Compound  Symmetry  System  Method  Remark  Result
FeTlO3  R-3, No. 148  -  DFT-LDA  not the ground state; doubtful: it includes the strain energy of another functional's geometry  formation energy -1.22 eV per atom
Mg3Cu2Zn2P4  P-3m1, No. 164  -  r²SCAN  -  density of states within about 0.4 eV of the Fermi level 0.050 states/eV per atom
dicobalt carbide (Co2C)  Pnnm, No. 58  -  MACE-MPA-0 (machine-learned potential)  -  shear modulus (Hill average) 64.30 GPa; Young's modulus (Hill average) 171.0 GPa; Poisson's ratio (Hill average) 0.330; longitudinal speed of sound in a polycrystal 5.674 km/s; transverse speed of sound in a polycrystal 2.861 km/s; elastic Debye temperature 456.6 K
K2NaCdF6  I4/m, No. 87  Va_F^0 (4-fold site), 30-atom cell, from the pure elements  HSE  doubtful: it includes the strain energy of another functional's geometry  formation energy -0.53 eV
LaPtPdIn (10-10) surface  P6_3mc, No. 186  8.0 Å film  HSE  -  work function 3.44 eV
NaBa3Ru2O9  P6_3/mmc, No. 194  Mn_Ru, 1 in 4  GGA-PBEsol  not the ground state  calculated gap between filled and empty levels 0.000 eV
RuPt (10-11) surface  R-3m, No. 166  9.3 Å film  r²SCAN  -  work function 5.27 eV
Si3C (001) surface  Cmcm, No. 63  8.3 Å film  GGA-PBEsol  -  density of states within about 0.2 eV of the Fermi level 0.438 states/eV per atom
In3GaPSb3  R3m, No. 160  -  GGA-PBEsol  -  formation energy -0.08 eV per atom
TiRhSi  -  film, in (100) orientation,, about 12 Å thick, with Nb for the outermost Ti  r²SCAN  -  density of states within about 0.2 eV of the Fermi level 0.592 states/eV per atom; spin polarisation near the Fermi level 11.75 %; largest spin moment on one atom 0.531 μB
LuSc3Ge4  Cm  -  r²SCAN  -  transverse speed of sound in a polycrystal 3.142 km/s; elastic Debye temperature 384.6 K
Ta4NbC4 (001) surface  I4/m, No. 87  8.9 Å film  r2SCAN+SOC  -  surface energy 1.94 J/m²
Y3Pt2AuZn3  -  (10-10) film, about 13 Å thick  r²SCAN  -  work function 3.37 eV
UIrGa5  P4/mmm, No. 123  Va_Ir^0, 28-atom cell  PBEsol+SOC  -  density of states within about 0.4 eV of the Fermi level 0.946 states/eV per atom; net spin moment of the cell 0.132 μB; largest spin moment on one atom 0.039 μB
Hf4Zr2CoBi2  Amm2  -  PBEsol+DMFT  -  largest lasting moment of a d shell in the paramagnet 0.119 μB; largest instantaneous moment of a d shell 1.447 μB; mass enhancement of the quasiparticles 1.053
CuAlSSe  I212121  Sn substituting for Al, 1 in 8  GGA-PBEsol  -  calculated gap between filled and empty levels 0.000 eV